Pd2AgTl (space group P4/mmm) by r2SCAN -> mean Bader charge on palladium atoms -0.22 e, mean Bader charge on silver atoms 0.07 e, mean Bader charge on thallium atoms 0.37 e
monoclinic AgAuZn4 (space group C2/m, no. 12) by r2SCAN -> mean Bader charge on silver atoms -0.17 e, mean Bader charge on gold atoms -0.61 e, mean Bader charge on zinc atoms 0.19 e
PbBi2Fe2TiO9 (space group Cmm2) by r2SCAN+U -> mean Bader charge on lead atoms 1.41 e, mean Bader charge on bismuth atoms 1.96 e, mean Bader charge on iron atoms 1.86 e, mean Bader charge on titanium atoms 2.31 e, mean Bader charge on oxygen atoms -1.26 e
tetragonal SrRh2GaSi (space group P4/nmm, no. 129) by r2SCAN -> mean Bader charge on strontium atoms 1.38 e, mean Bader charge on rhodium atoms -1.04 e, mean Bader charge on gallium atoms 0.25 e, mean Bader charge on silicon atoms 0.44 e
orthorhombic CeCd3As3 (space group Cmcm, no. 63) by r2SCAN+rVV10 -> mean Bader charge on cerium atoms 1.63 e, mean Bader charge on cadmium atoms 0.53 e, mean Bader charge on arsenic atoms -1.07 e
orthorhombic La2GeNbN5 (space group Cmc21, no. 36) by r2SCAN -> mean Bader charge on lanthanum atoms 1.94 e, mean Bader charge on germanium atoms 1.92 e, mean Bader charge on niobium atoms 2.34 e, mean Bader charge on nitrogen atoms -1.63 e
monoclinic Y4PtSeS2 (space group P2/m, no. 10) by r2SCAN -> mean Bader charge on yttrium atoms 1.78 e, mean Bader charge on platinum atoms -2.30 e, mean Bader charge on selenium atoms -1.56 e, mean Bader charge on sulfur atoms -1.63 e
orthorhombic KAgNpS3 (space group Cmcm, no. 63) by r2SCAN -> mean Bader charge on potassium atoms 0.85 e, mean Bader charge on silver atoms 0.28 e, mean Bader charge on neptunium atoms 2.02 e, mean Bader charge on sulfur atoms -1.05 e
cubic SrAmHfTiO6 (space group F-43m, no. 216) by r2SCAN+U -> mean Bader charge on strontium atoms 1.63 e, mean Bader charge on americium atoms 1.68 e, mean Bader charge on hafnium atoms 2.64 e, mean Bader charge on titanium atoms 2.36 e, mean Bader charge on oxygen atoms -1.39 e
triclinic C15H9F5N2O (space group P-1, no. 2) by r2SCAN+rVV10 -> mean Bader charge on carbon atoms 0.36 e, mean Bader charge on hydrogen atoms 0.07 e, mean Bader charge on oxygen atoms -1.16 e, mean Bader charge on nitrogen atoms -0.81 e, mean Bader charge on fluorine atoms -0.67 e
monoclinic Li2CoCrS4 (space group C2/m, no. 12) by r2SCAN -> mean Bader charge on lithium atoms 0.90 e, mean Bader charge on cobalt atoms 0.85 e, mean Bader charge on chromium atoms 1.40 e, mean Bader charge on sulfur atoms -1.01 e
orthorhombic Lu5Y3O12 (space group I212121, no. 24) by r2SCAN -> mean Bader charge on lutetium atoms 2.18 e, mean Bader charge on yttrium atoms 2.22 e, mean Bader charge on oxygen atoms -1.46 e